Computed values

Within r2SCAN+rVV10, Fe$_2$Ga$_5$Al (space group C2/m) is found to have a total magnetic moment per atom of 0.00 Bohr magnetons per atom.
Within r²SCAN, Li$_{10}$Sr$_5$Ge$_4$SiO$_{20}$ (space group P1) is found to have a total magnetic moment per atom of 0.00 Bohr magnetons per atom.
Ba$_2$Cr$_2$Ti$_4$O$_{13}$ (space group C2/m) was studied in HSE, where its total magnetic moment per atom equals 0.00 Bohr magnetons per atom.
Within r2SCAN+rVV10, Ga2GeTe2 (space group P-3m1) is found to have a mean atomic volume of 28.8 Å³ per atom.
Within r2SCAN+rVV10, ZnIn$_2$GeN$_4$ (space group I-42m) is found to have an E$_f$ of -0.23 eV/atom.
The (0 0 1) surface of Ni$_{21}$B$_{20}$ (space group C2/m) (NM calculation) was studied in r²SCAN, where its work function φ equals 4.15 eV.
Within r2SCAN+rVV10, MoIn$_{15}$Al$_{16}$Sb$_{32}$ (space group P-42m) (remark: the magnetic order is undecided) is found to have a total magnetic moment per atom of 0.05 Bohr magnetons per atom.
The (3 3 1) surface of L21 Cu$_2$TiAl was studied in r²SCAN, where its work function φ equals 4.09 eV.
Within HSEsol, W2FeOsGe2 (space group P-4m2) is found to have a computed VBM–CBM gap of 0.40 eV.
Within HSE, Li$_2$Mg$_3$Ge$_2$Se$_8$ (space group P2$_1$/m) is found to have a computed smallest direct band-gap energy E$_g$,dir of 2.20 eV and a computed fundamental gap including spin–orbit effects of 2.08 eV.
The (0 0 1) surface of Na$_2$CuIn$_3$Hf$_3$S$_{12}$ (space group P-1) was studied in r2SCAN+rVV10, where its IP equals 6.32 eV.
W3MoC4 (space group P-6m2) was studied in GGA-PBEsol, where its bulk modulus B equals 401 GPa.
Within r²SCAN, CaPd$_5$ (space group P6/mmm) is found to have a bulk modulus B of 129 GPa.
chalcopyrite CuGaTe$_2$ (space group I-42d) was studied in HSE, where its computed VBM–CBM gap equals 1.33 eV. When CuGaTe2 (I-42d) is measured, the band gap is 1.23 eV (chalcopyrite).
Within r²SCAN, the (01-12) surface of ThW$_6$S$_8$ (space group R-3) is found to have a surface formation energy of 0.92 J/m2.
Within HSE, KTiO(OH)$_3$ (space group R3) is found to have a total magnetic moment per atom of 0.00 Bohr magnetons per atom.
Ni$_7$Al$_6$Si$_2$ (space group R-3m) was studied in r²SCAN, where its E$_f$ equals -0.60 eV/atom.
Within r2SCAN+rVV10, KSmTe$_2$ (space group R-3m) (remark: 4f moments left out) is found to have a total magnetic moment per atom of 0.00 Bohr magnetons per atom.
The (1 0 0) surface of TaOsIr (space group Pnma) was studied in r²SCAN, where its work function φ equals 4.61 eV.
Y2(CN2)3 (space group C2/m) was studied in HSE, where its computed smallest direct band-gap energy E$_g$,dir equals 3.80 eV, its ρ$_{calc}$ equals 3.53 g/cc and its formation energy with respect to competing phases equals 19 meV per atom.
pyrite-type CdSe$_2$ was studied in r2SCAN+rVV10, where its mean atomic volume equals 24.4 Å³ per atom.
CaReO4 (space group P21/c) was studied in r²SCAN, where its bulk modulus B equals 98 GPa.
Within r²SCAN, the (1 3 0) surface of Zr$_3$AlO (space group Cmcm) is found to have a surface formation energy of 1.63 J/m2.
HgMoTe$_2$ (space group P-6m2) was studied in optB86b-vdW, where its ρ$_{calc}$ equals 8.54 g/cc and its formation energy with respect to competing phases equals 13 meV per atom.